DFT results

[HSE06] monoclinic Pd3AgTe (P21/m) (remark: doubtful: it includes the strain energy of another functional's geometry): formation energy = -0.37 eV per atom
[PET-MAD-S 1.6 (machine-learned potential)] trigonal SnBiSe (P3m1) (remark: doubtful: it includes the strain energy of another functional's geometry): formation energy = -0.24 eV per atom
[PBEsol] orthorhombic Sc2Zn3Si (Fmmm): formation energy = -0.51 eV per atom
[optB88-vdW] monoclinic Ba2Pt2Ga2SnPbGe2 (C2) (remark: doubtful: it includes the strain energy of another functional's geometry): formation energy = -0.65 eV per atom
[HSE06+D3(BJ)] monoclinic Hf2TiSnS6Se2 (Cm) (remark: doubtful: it includes the strain energy of another functional's geometry): formation energy = -1.33 eV per atom
[r²SCAN] triclinic Ti3Au3Zn3AlGa2 (P-1): formation energy = -0.39 eV per atom
[MS-B86bl] trigonal Sr3Al3SiGeNbO14 (P3) (remark: doubtful: the cell isn't fully relaxed): formation energy = -2.79 eV per atom
[SevenNet-0 (machine-learned potential)] trigonal ordered Hf0.75Ti0.25P (P3m1): formation energy = -1.28 eV per atom
[LDA] monoclinic ordered Sn0.125Ge0.6875Si0.1875 (Pm) (remark: doubtful: it includes the strain energy of another functional's geometry): formation energy = 0.05 eV per atom
[PET-OMAD-S (machine-learned potential)] monoclinic Ca3Hg2AsP3 (Cm): formation energy = -0.74 eV per atom
[r²SCAN+rVV10] trigonal SnSiTe3 (P-31m): formation energy = -0.19 eV per atom
[HSE06] monoclinic BiSb3Se6 (P21/m): formation energy = -0.28 eV per atom